First-principles data

transition-state theory on optB88-vdW//r²SCAN+rVV10 (no better than guessing on published processes) gives the initial uptake of (cyclopentadienyl)tris(dimethylamido)hafnium after the inhibitor trimethoxy(propyl)silane (100 Pa; a layer with a one-molecule gap in each cell wherever it stays) on clean (0001) surface of ruthenium in comparison with amorphous HfO2 bearing 6.7 OH per square nanometer (precursor at 10 Pa) (remark: r2SCAN+rVV10 missed its lab check on sticking probabilities; first steps on ideal surfaces, not a film's selectivity; one patch of a glass that a learned potential made; this approach missed its lab check on selectivity; uptake on Ru(0001) may be too high) a log10 of the uptake rate on Ru(0001) over that on HfO2 (150 °C) of 12.5.